Calculated properties

[HSE06 + transition-state theory with a kT/h prefactor] regular O atom near the interface of amorphous SiO2 on rutile SnO2(101), 0.3 Å into the rutile SnO2 from interface 1, total charge +1, reaction: O-H → H on another O, sought towards the channel's middle (remark: one path at one site in one model; not checked against measurements): log10 of the zero-point-corrected reverse rate per second (at 125 °C) = -0.4, log10 of the zero-point-corrected reverse rate per second (at 400 °C) = 5.3